DFT-HSE06 gives the (V_Ga + O_As) complex in GaAs (charge -1, spin 1/2, about Cs symmetry, nucleus: As with 4 Ga at 2.45 to 2.47 Å, 4.16 Å from the atom with the most spin, mean of 2 alike, the lower in isotropic coupling's size of 2 such) (remark: rough, as it's sensitive to the k-mesh) an arsenic-75 quadrupolar coupling constant C_Q of 9.18 MHz and an asymmetry parameter of the electric-field-gradient (EFG) tensor of 0.26.